Within DFT (r2SCAN), BiCuOS in C2221 is found to have a formation energy of -0.68 eV per atom.

Within r2SCAN+U, Fe$_4$(PO$_4$)$_3$ in C2/c is found to have a formation energy of -2.16 eV per atom.

Zr$_2$TiRh$_3$ in Immm was studied in DFT (r2SCAN), where its formation energy equals -0.88 eV per atom.

CaLaMg$_2$Ag$_4$ in R$\bar{3}$m was studied in DFT (r2SCAN), where its formation energy equals -0.23 eV per atom.

Within DFT (r2SCAN), Pu$_3$Au$_4$Al$_2$ in C2/m is found to have a formation energy of -0.67 eV per atom.

Within DFT (r2SCAN), Mg$_6$RhAu$_5$ in Cmmm is found to have a formation energy of -0.59 eV per atom.

Within r2SCAN+rVV10, Na$_3$MnNp$_2$Te$_6$ in C2/m is found to have a formation energy of -1.11 eV per atom.

Within DFT (r2SCAN), Eu$_7$H$_{12}$Br$_2$ in P$\bar{6}$ is found to have a formation energy of -0.94 eV per atom.

Within DFT (r2SCAN), TiMnCoSn in F-43m is found to have a formation energy of -0.18 eV per atom.

Within r2SCAN+rVV10, CsTlSnCl$_4$ in I4mm is found to have a formation energy of -1.50 eV per atom.

Ba3CuZn3 in C2/m was studied in DFT (r2SCAN), where its formation energy equals -0.13 eV per atom.

Within DFT (r2SCAN), Li$_2$AgNpO$_6$ in C2/m (remark: Its Ag is formally divalent, but has no moment here. Opposed spins weren't tried, and may lie lower and have a far wider gap, so this state and its values may be false) is found to have a formation energy of -1.91 eV per atom.

Nb2CoPt5 in Amm2 was studied in DFT (r2SCAN), where its formation energy equals -0.62 eV per atom.

Zr4Ga3Al in Pmm2 was studied in DFT (r2SCAN), where its formation energy equals -0.67 eV per atom.

Ti(SO$_4$)$_2$ (titanium(IV) sulphate) in R3 was studied in DFT (r2SCAN), where its formation energy equals -1.86 eV per atom.

Within DFT (r2SCAN), RbKC$_2$ in Pnma is found to have a formation energy of 0.15 eV per atom.